Computed values

Within HSE06 on r²SCAN geometries, a Ga atom (bonded to 4 O; 2.35 Å from the defect) at interstitial H (charge +1; as a hydroxyl; nearest metals Ga at 2.3 Å, Ga at 2.3 Å, Ga at 2.5 Å, Ga at 2.5 Å and Ga at 3.1 Å) in a-Ga2O3 (remark: such values missed their lab check; a learned potential made the glass) is found to have a C_Q(⁷¹Ga) of 20.5 MHz.
A Ga atom (with a share of the trapped electrons; neighbours O at 1.86, 1.91 and 1.92 Å; nearest metal Ga at 2.49 Å; 1.53 Å from the defect) at an O vacancy (charge 0; the missing O was bonded to 3 Ga; nearest metals Ga at 1.5 Å, Ga at 1.5 Å, Ga at 2.4 Å, Ga at 2.9 Å and Ga at 3.3 Å) in amorphous gallium zinc oxide with an atomic Ga:Zn ratio of 5:1 was studied in HSE06 on r²SCAN geometries (remark: such values missed their lab check; a learned potential made the glass), where its C_Q(⁷¹Ga) equals -19.8 MHz and its electric-field-gradient (EFG) asymmetry η equals 0.24.
A Ga atom (bonded to 5 O at 1.87 to 2.14 Å) in amorphous indium gallium oxide with an atomic In:Ga ratio of 1:5 (quenched structure 3, no defects) was studied in DFT (r2SCAN) (remark: such values missed their lab check; a learned potential made the glass), where its C_Q(⁷¹Ga) equals -18.9 MHz and its electric-field-gradient (EFG) asymmetry η equals 0.64.
Within HSE06 on r²SCAN geometries, a Ga atom (bonded to 4 O; 3.88 Å from the defect) at interstitial H (charge -1; as H on metal; nearest metals Zn at 1.7 Å, Zn at 1.7 Å, Ga at 3.1 Å, Ga at 3.2 Å and Ga at 3.4 Å) in amorphous gallium zinc oxide with an atomic Ga:Zn ratio of 1:1 (remark: such values missed their lab check; a learned potential made the glass; usually not the lowest form at this charge) is found to have a C_Q(⁷¹Ga) of 22.6 MHz.
Within DFT (r2SCAN), a Ga atom (bonded to 4 O at 1.81 to 1.92 Å) (the higher in coupling of 2 such) in amorphous indium gallium oxide with an atomic In:Ga ratio of 1:2 (quenched structure 6, no defects) (remark: such values missed their lab check; a learned potential made the glass) is found to have a C_Q(⁷¹Ga) of 19.9 MHz and an electric-field-gradient (EFG) asymmetry η of 0.83.